orthorhombic Mg₂AlO₂(BO₃) [Pbam, orthorhombic] | HSE06 | computed electronic band gap 7.27 eV
triclinic C₆H₈IN₃O₂ [P1̄, triclinic] | r2SCAN+rVV10 | principal EFG component Vzz at the I site 108 ×10²¹ V/m² | EFG asymmetry (I) 0.06 | I quadrupolar coupling constant CQ (absolute value) 1797 MHz | highest NQR transition frequency for I 539 MHz
PbMn2OsO8 [Cmmm] | r2SCAN+U | volume per atom 11.2 A^3/atom
tetragonal Mg₃Rh₄Si [I4/mmm, tetragonal] | r²SCAN | CIE 1976 lightness 78 | a* -2 | CIE b* 3 | chroma C* 3
monoclinic NbRuPd [C2/m, monoclinic] | r²SCAN | ε2^inter(3 eV) 30 | ε2^inter(5 eV) 10
LaPtCrO6 [P-31c] | r2SCAN + spin-orbit coupling | orbital moment per Pt atom (M ∥ c) 0.030 μ_B | orbital moment per Cr atom (M ∥ c) -0.115 μ_B | orbital moment per O atom (M ∥ c) 0.005 μ_B | m_orb(Pt) for M ∥ [1 1̄ 0] 0.035 μ_B | m_orb(Cr) for M ∥ [1 1̄ 0] -0.054 μ_B | m_orb(O) for M ∥ [1 1̄ 0] 0.005 μ_B
La2Rh2Au [Cmmm] | r²SCAN | modulus of rigidity (G) 16.7 GPa | E 46.8 GPa | ν 0.40 | density 9.73 g/cm3 | bulk modulus B 77.7 GPa | universal elastic anisotropy index 2.5
trigonal K₃Ag₂PdF₉ [P3̄m1, trigonal] | HSE06 | computed Eg (direct) 0.50 eV | computed SOC-corrected band gap 0.49 eV | computed direct band gap with SOC 0.49 eV
VCrRhIr [Pmmm] | r²SCAN | Cr quadrupolar coupling constant CQ (absolute value) 5.48 MHz | highest NQR transition frequency for Cr 2.88 MHz | principal EFG component Vzz at the Rh site 4.88 ×10²¹ V/m² | EFG asymmetry (Rh) 0.10
monoclinic Ca₂Ir₂Si₂C [C2/m, monoclinic] | r²SCAN | ε2^inter(0.5 eV) 30 | ε2^inter(0.75 eV) 28 | ε2^inter(1 eV) 24 | ε2^inter(1.25 eV) 20 | ε2^inter(1.5 eV) 18 | ε2^inter(2 eV) 13
Ag2VSe4 [P-42m] | r2SCAN+rVV10 | real permittivity ε′ at 633 nm 5.9 | ε2 at 633 nm 6.8
tetragonal Ca₂PdZn₄Ge₃ [P4̄m2, tetragonal] | r²SCAN | CIE 1976 lightness 75 | a* 0.00 | CIE b* -4 | chroma C* 4